| Crystal | Symmetry | System | Method | Result | lab value |
|---|---|---|---|---|---|
| triclinic C16H22Br6F2N2Sn | No. 2 | - | HSE06+D3 | a-axis lattice constant 7.308 Å; cell length b 8.176 Å; lattice parameter c 11.11 Å; crystallographic density Dx 2.360 g/cc; ⟨dNN⟩ 1.325 Å | - |
| trigonal RaAs2O6 | No. 162 | +2.4% strain applied along the [1-100] axis | HSE06 | a-axis lattice constant 4.983 Å; lattice parameter c 6.002 Å; crystallographic density Dx 6.177 g/cc; ⟨dNN⟩ 1.939 Å; shortest Ra–neighbor distance in the first coordination shell 2.751 Å; longest Ra–neighbour distance in the first coordination sphere 2.760 Å | - |
| cubic Kr | No. 225 | 4 GPa | HSE06+D3 | a-axis lattice constant 5.117 Å; crystallographic density Dx 4.155 g/cc; ⟨dNN⟩ 3.618 Å; shortest Kr–neighbor distance in the first coordination shell 3.618 Å; longest Kr–neighbour distance in the first coordination sphere 3.618 Å; ΔV/V -38.65 % | Kr (fcc, Fm-3m) at ambient pressure: a = 5.721 Å (80 K); Kr (solid, Fm-3m) at ambient pressure: density 2823 kg/m³ (solid at the melting point) |
| rhombohedral Ag5Ti2 | No. 166 | - | r2SCAN | a-axis lattice constant 2.924 Å; lattice parameter c 49.14 Å; crystallographic density Dx 8.696 g/cc; ⟨dNN⟩ 2.860 Å; shortest Ti–neighbor distance in the first coordination shell 2.761 Å; longest Ti–neighbour distance in the first coordination sphere 2.924 Å | - |
| cubic Mg2Ge | - | - | r2SCAN | a-axis lattice constant 6.354 Å; crystallographic density Dx 3.138 g/cc; ⟨dNN⟩ 2.752 Å | a = 6.378 Å, density 3.086 g/cm³ |
| orthorhombic Ga2AlZn3Au6Sr3 | No. 22 | ε_biax = -1.5% in the (010) plane | r2SCAN | a-axis lattice constant 6.093 Å; cell length b 11.57 Å; lattice parameter c 18.17 Å; crystallographic density Dx 9.373 g/cc; ⟨dNN⟩ 2.743 Å; shortest Zn–neighbor distance in the first coordination shell 2.602 Å | - |
| monoclinic CoFe5MnGe | No. 6 | - | PBEsol | a-axis lattice constant 6.884 Å; cell length b 3.975 Å; lattice parameter c 6.908 Å; crystallographic density Dx 8.674 g/cc; ⟨dNN⟩ 2.404 Å; lattice parameter β (conventional cell) 109.4 deg | - |
| rhombohedral GaMn4Ge3 | No. 146 | - | r2SCAN | a-axis lattice constant 6.749 Å; lattice parameter c 8.422 Å; crystallographic density Dx 7.607 g/cc; ⟨dNN⟩ 2.469 Å | - |